Simulation summary

mercurous tungstate in P2$_1$/c | r²SCAN with independent particles and HSE06's gap, at 589 nm | double refraction at 589 nm (if that is longer than the direct-gap wavelength): 0.249 | n at 589 nm (for ħω < direct E$_g$): 2.14
CaZr2O5 in P21/c | r²SCAN with independent particles and HSE06's gap, at 589 nm | double refraction at 589 nm (if that is longer than the direct-gap wavelength): 0.034 | n at 589 nm (for ħω < direct E$_g$): 2.15